Calculated properties

1. ScMo2AlIn3 [Fmm2]: HSE06 bulk modulus 128 GPa
2. Ag2Al2SO3 [C2]: HSE06 calculated band gap 2.20 eV
3. tetragonal Sr2Ca2Mg [#139], (100) surface plane, t_film = 8.3 Å: HSE06 vacuum work function 2.69 eV
4. trigonal Co4Ni3Cu3 [#156]: HSEsol electronic DOS in a window of about ±0.4 eV centered on the Fermi energy 0.402 states/eV per atom, spin polarization near E_F -45.74 %, highest spin moment of any atom 2.139 μB
5. monoclinic Ga7As2Sb5 [#8], Sn replacing Sb (Sn_Sb) (site 5 of 5), substitution level 1/15: PET-MAD-S 1.6+D3(BJ) (machine-learned potential) energy of substitution 0.82 eV
6. tetragonal ZrRhAl5 [#123], neutral interstitial Rh (Rh_i), 28-atom supercell, referenced to the pure elements: LDA (remark: doubtful: it includes the strain energy of another functional's geometry) defect formation energy -1.56 eV
7. monoclinic BiGaO3 [#14], (001) surface plane, t_film = 7.5 Å: HSE06 ionization potential (IP) 6.50 eV
8. tetragonal TaNb2As [#82], (110) surface plane, t_film = 14.5 Å: BEEF-vdW vacuum work function 4.00 eV
9. Ga3AlP3As [Pmm2], neutral Ga vacancy (site 2 of 3), 32-atom cell, from the pure elements: SevenNet-0+D3(BJ) (machine-learned potential) defect formation energy 2.86 eV
10. trigonal RuIr [#164], (10-10) surface plane, t_film = 4.7 Å: WC vacuum work function 5.29 eV
11. orthorhombic LaPd4Zn [#65], neutral interstitial La (La_i), 36 atoms per supercell: r2SCAN largest displacement magnitude among host-lattice atoms 1.632 Å
12. ZrPt6Zn5 [Cmmm]: PET-OMAD-S (machine-learned potential) G_H 66.36 GPa, aggregate Young's modulus Y (VRH) 177.7 GPa, Voigt-Reuss-Hill Poisson ratio ν_VRH 0.339, v_L (polycrystal) 4.257 km/s, transverse acoustic velocity v_T in polycrystalline form 2.100 km/s, elastic Debye temperature θ_D 287.1 K